Computed values

Formula; Space group; Functional; Remark; Result
lithium nickel titanium oxide Li2NiTiO4; Imma, orthorhombic; r2SCAN meta-GGA; -; formation enthalpy -2.4 eV per atom
barium technetium iodide BaTcI6; R-3m, rhombohedral; r²SCAN+rVV10; -; formation enthalpy -0.8 eV per atom
ThGdO2N; P3m1, trigonal; r²SCAN+rVV10; -; computed Eg^dir 3.45 eV
lutetium copper ruthenium oxide Lu2CuRuO6; P2_1/c, monoclinic; a study of an altermagnet's splitting in HSE06 (with r²SCAN's k-mesh correction); from a coarse k-mesh; HSE06 mean altermagnetic band splitting 0.058 eV